DFT results

According to transition-state theory on rev-vdW-DF2//r²SCAN+rVV10 (no better than guessing on published processes), the initial uptake of (cyclopentadienyl)tris(dimethylamido)hafnium after the inhibitor 2,2,6,6-tetramethyl-3,5-heptanedione (enol) (100 Pa; a full layer wherever it stays) on bare W(110) versus amorphous SiO2 with 4.1 OH per nm² (precursor at 10 Pa) (remark: this method missed its lab check on sticking probabilities; first steps on ideal surfaces, not a film's selectivity; one patch of a glass that a learned potential made; the slab has a lower form; this approach missed its lab check on selectivity; uptake on SiO2 may be too low; uptake on W(110) is rough) has a log10 of the ratio of the uptake rate on W(110) to that on SiO2 at 150 °C of -15.5, a log10 of the ratio of the uptake rate on W(110) to that on SiO2 at 250 °C of -14.7 and a log10 of the ratio of the uptake rate on W(110) to that on SiO2 at 350 °C of -14.0.